First-principles data

| compound | symmetry | case | method | remark | surface energy per unit area [J/m2] |
|---|---|---|---|---|---|
| ilmenite-type TiZnO3 | #148 | (10-11) surface, slab thickness = 4.2 Å | SevenNet-l3i5 (machine-learned potential) | - | 0.6 |
| SnCdPb3Te5 | #8 | (010) surface, slab thickness = 9.0 Å | r2SCAN+SOC | doubtful: it includes the strain energy of another functional's geometry | 0.2 |
| YCaS2 | #194 | (11-20) surface, slab thickness = 9.7 Å | HSE06 | doubtful: it includes the strain energy of another functional's geometry | 1.0 |
| Zn3Sc4Si | #166 | (10-10) surface, slab thickness = 5.4 Å | HSE06 | doubtful: it includes the strain energy of another functional's geometry | 1.5 |
| IrLaMgGe2 | #119 | (100) surface, slab thickness = 8.3 Å | rev-vdW-DF2 | doubtful: it includes the strain energy of another functional's geometry | 1.3 |
| Cu2SnS3 | Cmc21 | (100) surface, 5.7 Å film | MS1 | doubtful: it includes the strain energy of another functional's geometry | 0.2 |
| Zn3Mg2S3Te2 | #160 | (11-20) surface, slab thickness = 6.1 Å | PET-OMAD-S (machine-learned potential) | - | 0.4 |
| Ga2Sc3N5 | #71 | (010) surface, slab thickness = 8.9 Å | r2SCAN+SOC | doubtful: it includes the strain energy of another functional's geometry | 1.1 |
| Al2NiTi | #123 | (110) surface, slab thickness = 10.0 Å | LDA | doubtful: it includes the strain energy of another functional's geometry | 2.0 |
| stannite InZn2CuS4 | - | (100) surface, slab thickness = 13.6 Å | MACE-MPA-0 (machine-learned potential) | - | 0.9 |
| RhIrTi4 | #123 | (110) surface, slab thickness = 8.6 Å | r2SCAN | - | 2.3 |
| CuCaO2 | #65 | (110) surface, slab thickness = 8.1 Å | HSE06 | doubtful: it includes the strain energy of another functional's geometry | 1.3 |
| InAg5Au4 | #12 | (100) surface, slab thickness = 21.7 Å | LDA | doubtful: it includes the strain energy of another functional's geometry | 1.3 |
| CaAu2Zn5 | Immm | (010) surface, 11.1 Å film | HISS | doubtful: it includes the strain energy of another functional's geometry | 0.9 |
| PdRhSrP2 | #119 | (100) surface, slab thickness = 4.1 Å | r2SCAN+rVV10 | - | 1.1 |
| orthorhombic Co2Si | - | (110) surface, slab thickness = 4.4 Å | PBEsol | - | 2.8 |
| Sr3Al2Ge4 | C2/m | (110) surface, 15.8 Å film | BEEF-vdW | doubtful: it includes the strain energy of another functional's geometry | 0.7 |
| Au2MgCa | #123 | (110) surface, slab thickness = 9.7 Å | PBEsol | - | 0.7 |
| Hg2Cd2STe3 | #160 | (11-20) surface, slab thickness = 9.0 Å | PBEsol+D3(BJ) | doubtful: it includes the strain energy of another functional's geometry | 0.5 |
| SrGaBi | Pnma | (010) surface, 9.7 Å film | rev-vdW-DF2 | doubtful: it includes the strain energy of another functional's geometry | 0.7 |
| chalcopyrite GaCuSe2 | #122 | (110) surface, slab thickness = 7.9 Å | r2SCAN | - | 0.4 |
| HfTlS2Cl | #11 | (001) surface, slab thickness = 8.4 Å | MS1 | doubtful: it includes the strain energy of another functional's geometry | 0.1 |
| Ni6PdCo2 | #12 | (001) surface, slab thickness = 7.1 Å | PBEsol | - | 2.9 |
| Al2NiLu | #63 | (001) surface, slab thickness = 6.8 Å | BLYP | doubtful: it includes the strain energy of another functional's geometry | 1.3 |